Simulation summary

the Bethe-Salpeter equation (on r2SCAN's bands) run on trigonal Ta₂CdMg₃O₉ in P3c1, trigonal, gap: G0W0 finished: BSE binding energy of the lowest singlet exciton = 1.000 eV, first bright exciton energy above S_1 = 279 meV, splitting between the lowest singlet and the first non-dark singlet = 47 meV, total oscillator strength of the lowest bright exciton = 0.12 per nm³, oscillator strength of the first bright exciton along its strongest polarization direction = 0.2 per nm³, E(S_1) − E(T_1) = 146.3 meV
the Bethe-Salpeter equation (on r2SCAN's bands) run on NaInBr3 in R-3 finished: BSE binding energy of the lowest singlet exciton = 0.842 eV, first bright exciton energy above S_1 = 0.000 meV, total oscillator strength of the lowest bright exciton = 1.13 per nm³, oscillator strength of the first bright exciton along its strongest polarization direction = 3.4 per nm³, E(S_1) − E(T_1) = 755.0 meV
the Bethe-Salpeter equation (on r2SCAN's bands) run on monoclinic SnSO₄ in C2, monoclinic finished: BSE binding energy of the lowest singlet exciton = 0.425 eV, first bright exciton energy above S_1 = 0.000 meV, splitting between the lowest singlet and the first non-dark singlet = 0.000 meV, total oscillator strength of the lowest bright exciton = 1.57 per nm³, oscillator strength of the first bright exciton along its strongest polarization direction = 4.7 per nm³, E(S_1) − E(T_1) = 1014.3 meV
the Bethe-Salpeter equation (on r2SCAN's bands) run on Cs3KHBr5 in P-62m finished: BSE binding energy of the lowest singlet exciton = 0.913 eV, first bright exciton energy above S_1 = 0.000 meV, splitting between the lowest singlet and the first non-dark singlet = 0.000 meV, total oscillator strength of the lowest bright exciton = 3.82 per nm³, oscillator strength of the first bright exciton along its strongest polarization direction = 11.5 per nm³, E(S_1) − E(T_1) = 885.6 meV
the Bethe-Salpeter equation (on r2SCAN's bands) run on trigonal Y₂ONCl in P3m1, trigonal finished: BSE binding energy of the lowest singlet exciton = 0.490 eV, E(S_1) − E(T_1) = 50.8 meV
the Bethe-Salpeter equation (on r2SCAN's bands) run on K2TiS3 in C2/c finished: BSE binding energy of the lowest singlet exciton = 0.627 eV, first bright exciton energy above S_1 = 0.000 meV, splitting between the lowest singlet and the first non-dark singlet = 0.000 meV, total oscillator strength of the lowest bright exciton = 0.97 per nm³, oscillator strength of the first bright exciton along its strongest polarization direction = 2.9 per nm³, E(S_1) − E(T_1) = 74.9 meV
the Bethe-Salpeter equation (on r2SCAN's bands) run on monoclinic SrSiN₂ in P2₁/c, monoclinic, gap: G0W0 finished: BSE binding energy of the lowest singlet exciton = 0.459 eV, first bright exciton energy above S_1 = 357 meV, splitting between the lowest singlet and the first non-dark singlet = 0.000 meV, E(S_1) − E(T_1) = 109.0 meV
the Bethe-Salpeter equation (on r2SCAN's bands) run on Sr2PbO3 in C2 finished: BSE binding energy of the lowest singlet exciton = 0.521 eV, first bright exciton energy above S_1 = 0.000 meV, total oscillator strength of the lowest bright exciton = 0.96 per nm³, oscillator strength of the first bright exciton along its strongest polarization direction = 2.9 per nm³, E(S_1) − E(T_1) = 169.8 meV
the Bethe-Salpeter equation (on r2SCAN's bands) run on CdIn2Cl6 in P312 finished: BSE binding energy of the lowest singlet exciton = 0.529 eV, first bright exciton energy above S_1 = 0.000 meV, total oscillator strength of the lowest bright exciton = 0.69 per nm³, E(S_1) − E(T_1) = 231.3 meV
the Bethe-Salpeter equation (on r2SCAN's bands) run on tetragonal GaRbF₄ in P4/mbm, tetragonal finished: BSE binding energy of the lowest singlet exciton = 1.718 eV, first bright exciton energy above S_1 = 392 meV, total oscillator strength of the lowest bright exciton = 2.57 per nm³, oscillator strength of the first bright exciton along its strongest polarization direction = 3.9 per nm³, E(S_1) − E(T_1) = 250.7 meV
the Bethe-Salpeter equation (on r2SCAN's bands) run on monoclinic S₃BrCl in Pc, monoclinic finished: BSE binding energy of the lowest singlet exciton = 0.518 eV, first bright exciton energy above S_1 = 363 meV, E(S_1) − E(T_1) = 582.7 meV
the Bethe-Salpeter equation (on r2SCAN's bands) run on tetragonal YCsSCl₂ in P4/mmm, tetragonal finished: BSE binding energy of the lowest singlet exciton = 0.479 eV, E(S_1) − E(T_1) = 153.3 meV